DFT results

| Formula | Symmetry | Case | Method | Remark | Result |
|---|---|---|---|---|---|
| SnGe2N4 | Pm | - | PBE | - | minimum distance from Sn to its nearest neighbors 1.989 angstrom; maximum first-shell bond length around tin 2.057 angstrom |
| SnSiO4 | Pc | - | r²SCAN | - | minimum distance from Sn to its nearest neighbors 1.920 angstrom; maximum first-shell bond length around tin 2.187 angstrom |
| SiSn | Cm | - | PBEsol | - | minimum distance from Sn to its nearest neighbors 2.530 angstrom; maximum first-shell bond length around tin 2.809 angstrom |
| SnSSe | Cm, monoclinic | - | PBE+D3(BJ) | - | minimum distance from Sn to its nearest neighbors 2.592 angstrom; maximum first-shell bond length around tin 2.714 angstrom |
| SnGe3Se4 | Pm, monoclinic | - | rev-vdW-DF2 | - | minimum distance from Sn to its nearest neighbors 2.791 angstrom; maximum first-shell bond length around tin 2.804 angstrom |
| SnGe2SiO8 | C2/m, monoclinic | - | LDA | - | minimum distance from Sn to its nearest neighbors 2.010 angstrom; maximum first-shell bond length around tin 2.021 angstrom |
| Sn3Ge4Si3 | Cm, monoclinic | - | PBE | - | minimum distance from Sn to its nearest neighbors 2.593 angstrom; maximum first-shell bond length around tin 2.679 angstrom |
| SnSi3C2Ge2 | Pm, monoclinic | - | PBE | - | minimum distance from Sn to its nearest neighbors 2.318 angstrom; maximum first-shell bond length around tin 2.318 angstrom |
| CdSn2O3 | C2/m, monoclinic | - | r²SCAN | - | minimum distance from Sn to its nearest neighbors 2.124 angstrom; maximum first-shell bond length around tin 2.221 angstrom |
| Pb3Sn2S5 | C2/m, monoclinic | [100]–[010] shear strain: +2.25% | r²SCAN | doubtful: the cells may differ in a second way, such as a distortion that only some of them made, so their differences needn't come from the stated change | minimum distance from Sn to its nearest neighbors 2.633 angstrom |
| Sn4Ge3 | C2/m | - | PBE | - | minimum distance from Sn to its nearest neighbors 2.946 angstrom; maximum first-shell bond length around tin 3.758 angstrom |
| SnSiGe2 | Pm, monoclinic | - | r²SCAN | - | minimum distance from Sn to its nearest neighbors 2.570 angstrom; maximum first-shell bond length around tin 2.644 angstrom |